r²SCAN run on amorphous oxide of Ga and Zn in the atomic ratio 5:1, O atom (bonded to 3 Ga; 3.40 Å from the defect) at an O vacancy (charge 0; the missing O was bonded to 3 Ga; nearest metals Ga at 1.5 Å, Ga at 1.7 Å, Ga at 2.4 Å, Ga at 3.1 Å and Ga at 3.4 Å) (remark: not checked against measurements; a learned potential made the glass; with the core hole its sign may differ) finished: O 1s BE shift (initial state only) vs. mean O BE of the defect-free film = 0.29 eV, defect-induced initial-state shift in the O 1s binding energy of the same atom = 0.05 eV
r²SCAN run on amorphous In-Ga-Zn-O (In:Ga:Zn = 3:2:1), O atom (neighbours In at 2.06 Å (which has 5 O), In at 2.07 Å (6 O), In at 2.14 Å (6 O)), melt-quench model no. 5, without defects (remark: not checked against measurements; a learned potential made the glass) finished: O 1s BE shift (initial state only) vs. mean O BE of the defect-free film = -0.58 eV
r²SCAN run on amorphous oxide of Ga and Zn in the atomic ratio 1:5, O atom (bonded to 1 Ga and 3 Zn; 2.73 Å from the defect) at an O vacancy (charge 0; the missing O was bonded to 1 Ga and 2 Zn; nearest metals Zn at 1.6 Å, Zn at 1.6 Å, Ga at 2.4 Å, Zn at 2.7 Å and Zn at 2.8 Å) (remark: not checked against measurements; a learned potential made the glass; with the core hole its sign may differ) finished: O 1s BE shift (initial state only) vs. mean O BE of the defect-free film = 0.07 eV, defect-induced initial-state shift in the O 1s binding energy of the same atom = 0.24 eV
r²SCAN run on amorphous Ga-Zn oxide (Ga:Zn = 2:1), O atom (bonded to 1 Ga and 2 Zn; to 1 Ga and 3 Zn without the defect; 2.84 Å from the defect) at an O vacancy holding one H (charge +1; as H on metal; the missing O was bonded to 2 Ga and 1 Zn; nearest metals Zn at 1.7 Å, Ga at 1.8 Å, Ga at 3.1 Å, Ga at 3.3 Å and Ga at 3.3 Å) (remark: not checked against measurements; a learned potential made the glass; without the cell's charged background, about 0.2 eV higher per unit of positive charge; with the core hole its sign may differ) finished: O 1s BE shift (initial state only) vs. mean O BE of the defect-free film = -0.41 eV, defect-induced initial-state shift in the O 1s binding energy of the same atom = -0.29 eV
r²SCAN run on amorphous oxide of Ga and Zn in the atomic ratio 1:2, O atom (bonded to 3 Zn; 2.99 Å from the defect) at interstitial H (charge +1; as a hydroxyl; nearest metals Zn at 2.3 Å, Zn at 2.4 Å, Ga at 2.6 Å, Zn at 2.7 Å and Zn at 3.1 Å) (remark: not checked against measurements; a learned potential made the glass; includes a lasting rearrangement of the glass; without the cell's charged background, about 0.2 eV higher per unit of positive charge; with the core hole its sign may differ) finished: O 1s BE shift (initial state only) vs. mean O BE of the defect-free film = -0.65 eV, defect-induced initial-state shift in the O 1s binding energy of the same atom = -0.05 eV
r²SCAN run on amorphous In-Zn oxide (In:Zn = 2:1), O atom (bonded to 2 In and 2 Zn; 3.20 Å from the defect) at an O vacancy (charge 0; the missing O was bonded to 4 In; nearest metals In at 1.7 Å, In at 2.4 Å, In at 2.5 Å, In at 2.8 Å and Zn at 3.7 Å) (remark: not checked against measurements; a learned potential made the glass; includes a lasting rearrangement of the glass; with the core hole its sign may differ) finished: O 1s BE shift (initial state only) vs. mean O BE of the defect-free film = 0.21 eV, defect-induced initial-state shift in the O 1s binding energy of the same atom = 0.06 eV